[HSE06] Pd2CuSn4 (R-3m), +1% biaxial strain in the (11-20) plane: average volume per atom = 21.0 Å³ per atom
[r2SCAN+SOC] Ta5Al (C2/m), at 9 GPa: average volume per atom = 17.0 Å³ per atom